DFT results

| Compound | Symmetry | System | Functional | Result | measured |
|---|---|---|---|---|---|
| GaIn2PAs2 | I-4m2 | - | PET-MAD-S 1.6 (machine-learned potential) | elastic constant C44 41.71 GPa | - |
| Ba3Hf2O7 | I4/mmm | external pressure of 1.5 GPa | HSE06 | calculated band gap 5.17 eV | - |
| AuHg3 | Pm-3n | - | PBEsol | energy of formation 0.07 eV/atom | - |
| Co2PdNi2 | R-3m | - | PBE | net moment 1.03 μB/atom | - |
| fluorite-type CoSi2 | Fm-3m | -3% isotropic strain within the (001) plane | PET-OMat-S (machine-learned potential) | lowest optical phonon at the zone centre (negative if imaginary) 281.1 cm⁻¹ | - |
| ZnO | F-43m | +3% isotropic strain within the (111) plane | BLYP | mean electron mass 0.12 m_e | unstrained ZnO (P63mc): electron mass 0.27 m_e (mean value) |
| Mg6InSn | P4/mmm | - | SevenNet-0 (machine-learned potential) | lowest optical phonon at the zone centre (negative if imaginary) 53.19 cm⁻¹ | - |
| CaCdCl4 | C2/m | - | r2SCAN | calculated band gap 4.43 eV | - |